First-principles data

Crystal & Case & Functional & Remark & Intensity-weighted ⟨ν̃_harm⟩ [cm^-1] \\
\hline
hydroxylated (101) face of α-cristobalite SiO$_2$ with 4.9 OH nm⁻² present as single silanols & band of the O-H stretch of weakly hydrogen-bonded OH bonded to Si (the higher in wavenumber of 2 such; 3 modes per cell) at the reacting site before the step Al-O-H* + HfCl4 → Al-O-HfCl3* + HCl (earlier: AlMe3 monomer binds at O-H and loses Me as CH4, then H2O replaces the grafted group's Me with OH, releasing CH4 (twice)), in-plane cell area of 1.6 nm² & rev-vdW-DF2 & such values missed their lab check in r2SCAN+rVV10 & 3634 \\